Calculated properties

Co1 Fe1 Ni1 Pt1 (space group Pmmm) / PET-OMat-S (machine-learned potential) / lowest optical phonon at the zone centre (negative if imaginary) 129.6 cm⁻¹
As1 Ga1 N4 Sr2 (space group P4mm) / PET-OMat-S (machine-learned potential) / lowest optical phonon at the zone centre (negative if imaginary) 91.68 cm⁻¹
Cs1 In1 Se1 (space group Cmcm) / GGA-PBEsol (remark: doubtful: it relaxed to a cell whose proportions differ from the given one's by over 8%) / lowest optical phonon at the zone centre (negative if imaginary) -46.96 cm⁻¹
Al2 As3 Ga4 P3 (space group Pm) / GGA-PBEsol / lowest optical phonon at the zone centre (negative if imaginary) 61.80 cm⁻¹